{"formula": "Bi₃YSe₄", "sg": "Pm-3m", "xc": "MACE-MPA-0 (machine-learned potential)", "formation energy [eV/atom]": -0.48}
{"formula": "(010) α-PdBi₂ surface", "sg": "C2/m", "case": "film 6.4 angstroms in thickness", "xc": "SevenNet-l3i5 (machine-learned potential)", "surface energy [J/m2]": 0.45}
{"formula": "BiSb₃SeTe₅", "sg": "Cm", "case": "neutral Sb interstitial (Sbᵢ), 30-atom supercell, elemental reference states", "xc": "PBE+D3", "remark": "doubtful: it includes the strain energy of another functional's geometry", "formation energy [eV]": 2.47}
{"formula": "NbSSe", "sg": "Pm", "case": "neutral Nb-site vacancy (V_Nb) (next to 4 S and 2 Se), 36-atom supercell, elemental reference states", "xc": "r2SCAN+D3(BJ)", "formation energy [eV]": 5.24}
{"formula": "(001) ZnS surface", "sg": "P4₂/mnm", "case": "film 7.6 angstroms in thickness", "xc": "PBE", "ionization energy [eV]": 6.19, "experimental value": "ZnS (phase not stated): ionisation energy = 7.5 eV"}
{"formula": "Ni", "sg": "Fm-3m", "case": "Cd at a substitutional site (Cd_Ni), 1 out of 27", "xc": "r2SCAN", "remark": "doubtful: it includes the strain energy of another functional's geometry", "substitution energy [eV]": 1.16}
{"formula": "FeCuBaYO₅", "sg": "P4mm", "xc": "PBEsol", "remark": "doubtful", "density of states within about 0.4 eV of the Fermi level [states/eV per atom]": 0.279, "spin polarisation near the Fermi level [%]": -20.91}
{"formula": "GeSi₂", "sg": "P3m1", "xc": "r2SCAN+rVV10", "calculated widest gap near the Fermi level [eV]": 0.702, "calculated gap between filled and empty levels [eV]": 0.702}
{"formula": "Au5Bi", "sg": "R32", "xc": "PET-OMat-S (machine-learned potential)", "formation energy [eV/atom]": 0.03}
{"formula": "(11-20) Al₃GaAs₄ surface", "sg": "P-3m1", "case": "film 3.7 angstroms in thickness", "xc": "PBEsol", "mean distance to the nearest neighbour [Å]": 2.570, "distance between the film's outermost nuclei [Å]": 2.652, "shortest distance between two atoms [Å]": 2.563}
{"formula": "(010) NiPtZr₂ surface", "sg": "Amm2", "case": "film 5.1 angstroms in thickness", "xc": "vdW-DF-cx", "density of states within about 0.2 eV of the Fermi level [states/eV per atom]": 0.771}
{"formula": "Ba₂SbVO₆", "sg": "P4/mmm", "case": "neutral interstitial Cu (Cuᵢ), 30 atoms per supercell", "xc": "HSE06", "net spin moment of the cell [μB]": 5.16, "largest spin moment on one atom [μB]": 1.460}
{"formula": "(10-10) epsilon-TaN surface", "sg": "P-62m", "case": "film 10.5 angstroms in thickness", "xc": "PBEsol", "mean distance to the nearest neighbour [Å]": 2.017, "distance between the film's outermost nuclei [Å]": 8.944, "shortest distance between two atoms [Å]": 1.918}
{"formula": "Nb₂PdS₆", "sg": "C2/m", "case": "2D sheet, layer number N = 1", "xc": "r2SCAN+rVV10", "work function [eV]": 5.77}
{"formula": "SnSb2Te4", "case": "In substituting for Sn in a sheet, 1 in 4", "xc": "r2SCAN", "remark": "doubtful: it includes the strain energy of another functional's geometry", "substitution energy [eV]": 0.05}
{"formula": "InAlSc₈La₂N₁₂", "sg": "C2/m", "xc": "MACE-MPA-0 (machine-learned potential)", "remark": "doubtful: the cell and its end members may not have kept one structure", "energy of mixing from LaSc4InN6 and LaSc4AlN6 in the C2/m structure [meV/atom]": 0.093}
{"formula": "GaCCl", "sg": "P-3m1", "xc": "LDA", "volume [Å³/atom]": 14.6}
{"formula": "(110) rock-salt TaC surface", "case": "film 9.4 angstroms in thickness", "xc": "r2SCAN+rVV10", "work function [eV]": 4.01, "experimental value": "TaC (Fm-3m): work function = 3.93 eV (298 K)"}
{"formula": "(010) Ga₂InN₃ surface", "sg": "Imm2", "case": "film 5.0 angstroms in thickness", "xc": "PBE", "calculated band gap [eV]": 1.02}
{"formula": "MoW₂Si₆", "sg": "C222", "case": "neutral W-on-Si antisite (W_Si) (next to 3 Mo, 5 Si and 2 W), 36-atom supercell, elemental reference states", "xc": "MACE-MPA-0 (machine-learned potential)", "formation energy [eV]": 2.34}
{"formula": "Hg₅CdS₆", "sg": "P31m", "xc": "rev-vdW-DF2", "energy of mixing from CdS and HgS in the P63mc structure [meV/atom]": 1.922}
{"formula": "TaSiAs", "sg": "P4/nmm", "case": "neutral Si-site vacancy (V_Si), 24 atoms per supercell", "xc": "PBE", "density of states within about 0.4 eV of the Fermi level [states/eV per atom]": 0.328}
{"formula": "wurtzite SiGe", "xc": "PBE", "remark": "doubtful: it includes the strain energy of another functional's geometry", "formation energy [eV/atom]": 0.04}
{"formula": "SiGe₇", "sg": "P-43m", "xc": "SCAN", "volume [Å³/atom]": 22.5}